(111) cubic PdSe2 surface, 3.6 Å thick | DFT-PBEsol | computed bandgap: 0.00 eV [expt.: bulk PdSe2 (Pbca): band gap = 0.4 eV (thermal gap)]